surface-bound CH₃CH(CH₃)CH₃ on aluminum-terminated Ni₂Al₃(101̄1) by r2SCAN+rVV10//rev-vdW-DF2 (remark: the same calculation in rev-vdW-DF2 missed its lab check on binding energies) -> harmonic free energy of adsorption at 10 Pa (200 °C) 0.69 eV, harmonic free energy of adsorption at 10 Pa (300 °C) 0.90 eV, harmonic free energy of adsorption at 10 Pa (400 °C) 1.12 eV
adsorbed Al(CH₃)₃ on θ-CuAl₂(101) with mixed Al/Cu termination by rev-vdW-DF2 (remark: this method missed its lab check on binding energies; some starts fell apart, so it may be short-lived) -> harmonic free energy of adsorption at 10 Pa (200 °C) 0.44 eV, harmonic free energy of adsorption at 10 Pa (300 °C) 0.70 eV, harmonic free energy of adsorption at 10 Pa (400 °C) 0.96 eV
Al(N(CH3)2)2(iPr-amd) adsorbed on Al-terminated NiAl(100), iPr-amd: N,N'-diisopropylacetamidinate by rev-vdW-DF2 (remark: this method missed its lab check on binding energies) -> harmonic free energy of adsorption at 10 Pa (200 °C) -1.10 eV, harmonic free energy of adsorption at 10 Pa (300 °C) -0.69 eV, harmonic free energy of adsorption at 10 Pa (400 °C) -0.30 eV
AlH2(dmap) adsorbed on Al/Cu-terminated η2-CuAl(001) (axes b < c < a), dmap: 1-dimethylamino-2-propoxide by rev-vdW-DF2 (remark: this method missed its lab check on binding energies) -> harmonic free energy of adsorption at 10 Pa (200 °C) -1.16 eV, harmonic free energy of adsorption at 10 Pa (300 °C) -0.86 eV, harmonic free energy of adsorption at 10 Pa (400 °C) -0.56 eV
Al(N(CH₃)₂)2F on Al/Ru-terminated RuAl(110) by rev-vdW-DF2 (remark: this method missed its lab check on binding energies) -> harmonic free energy of adsorption at 10 Pa (200 °C) -1.33 eV, harmonic free energy of adsorption at 10 Pa (300 °C) -1.02 eV, harmonic free energy of adsorption at 10 Pa (400 °C) -0.71 eV
HF adsorbate on D0₂₃-type ZrAl₃(110), Al termination by rev-vdW-DF2 (remark: this method missed its lab check on binding energies; some starts fell apart, so it may be short-lived) -> harmonic free energy of adsorption at 10 Pa (200 °C) 0.68 eV, harmonic free energy of adsorption at 10 Pa (300 °C) 0.88 eV, harmonic free energy of adsorption at 10 Pa (400 °C) 1.08 eV